Crystal & Case & Method & Remark & Result \\
\hline
amorphous InGaZnO4 of low density (5.53 g/cm³) & O atom (bonded to 1 In and 3 Zn; 3.35 Å from the defect) at an O vacancy holding two H (charge +2; as one H on metal and a hydroxyl; the missing O was bonded to 2 In and 1 Zn; nearest metals In at 2.1 Å, In at 2.1 Å, Zn at 2.6 Å, Zn at 3.6 Å and Zn at 3.6 Å) & HSE06 on r2SCAN geometries & such values missed their lab check; a learned potential made the glass; the sign means little, as η is near 1 & electric quadrupole coupling constant C_Q of the O-17 nucleus 2.90 MHz \\
amorphous indium gallium zinc oxide with an atomic ratio of In:Ga:Zn = 2:2:1 & O atom (bonded to 2 In, 1 Ga and 1 Zn; 3.93 Å from the defect) at interstitial H (charge +1; as a hydroxyl; nearest metals Ga at 2.5 Å, Ga at 2.5 Å, In at 2.6 Å, Ga at 2.7 Å and In at 3.1 Å) & HSE06 on r2SCAN geometries & such values missed their lab check; a learned potential made the glass; the sign means little, as η is near 1 & electric quadrupole coupling constant C_Q of the O-17 nucleus 3.21 MHz \\
amorphous In-Zn-O with In:Zn = 1:5 & O atom (bonded to 4 Zn; 3.40 Å from the defect) at interstitial H (charge -1; as a hydroxyl; nearest metals Zn at 2.4 Å, Zn at 2.5 Å, Zn at 2.5 Å, Zn at 2.6 Å and Zn at 2.7 Å) & LAK on r2SCAN geometries & such values missed their lab check; a learned potential made the glass; metals trap two of the electrons, and in HSE06 such forms are almost never as stable as charge +1; includes a lasting rearrangement of the glass & electric quadrupole coupling constant C_Q of the O-17 nucleus -2.03 MHz \\
amorphous indium gallium zinc oxide with an atomic ratio of In:Ga:Zn = 1:2:1 & O atom (bonded to 1 Ga and 2 Zn; 3.78 Å from the defect) at interstitial H (charge -1; as a hydroxyl; nearest metals Zn at 2.5 Å, Zn at 2.5 Å, Zn at 2.5 Å, Ga at 3.2 Å and Ga at 3.2 Å) & DFT (r2SCAN) & such values missed their lab check; a learned potential made the glass; metals trap two of the electrons, and in HSE06 such forms are almost never as stable as charge +1; includes a lasting rearrangement of the glass & electric quadrupole coupling constant C_Q of the O-17 nucleus 2.95 MHz; η (EFG) 0.41 \\
amorphous In-Ga oxide (In:Ga = 3:1) & O atom (bonded to 3 In; 2.68 Å from the defect) at an O vacancy (charge 0; the missing O was bonded to 3 In and 1 Ga; nearest metals Ga at 1.6 Å, In at 1.9 Å, In at 2.4 Å, In at 2.5 Å and In at 3.7 Å) & HSE06 on r2SCAN geometries & such values missed their lab check; a learned potential made the glass & electric quadrupole coupling constant C_Q of the O-17 nucleus 3.50 MHz \\
amorphous In-Ga-Zn oxide (In:Ga:Zn = 1:3:2) & O atom (bonded to 2 Ga and 1 Zn; 3.10 Å from the defect) at an O vacancy holding one H (charge -1; as H on metal; the missing O was bonded to 2 Ga and 1 Zn; nearest metals Zn at 1.2 Å, Ga at 1.8 Å, Ga at 2.2 Å, Zn at 3.1 Å and Zn at 3.6 Å) & HSE06 on r2SCAN geometries & such values missed their lab check; a learned potential made the glass; metals trap two of the electrons, and in HSE06 such forms are almost never as stable as charge +1; includes a lasting rearrangement of the glass & electric quadrupole coupling constant C_Q of the O-17 nucleus 4.25 MHz \\
amorphous Ga-Zn-O with Ga:Zn = 1:2 & O atom (bonded to 3 Zn at 1.81 to 1.89 Å), quenched sample no. 1, free of defects & r2SCAN with semicore states & such values missed their lab check; a learned potential made the glass & electric quadrupole coupling constant C_Q of the O-17 nucleus 2.87 MHz \\
amorphous In-Zn-O with In:Zn = 1:1 & O atom (bonded to 2 In and 2 Zn; 3.19 Å from the defect) at an O vacancy (charge 0; the missing O was bonded to 2 In and 3 Zn; nearest metals Zn at 1.7 Å, In at 2.0 Å, Zn at 2.2 Å, Zn at 2.6 Å and In at 2.6 Å) & DFT (r2SCAN) & such values missed their lab check; a learned potential made the glass & electric quadrupole coupling constant C_Q of the O-17 nucleus -2.35 MHz; η (EFG) 0.41 \\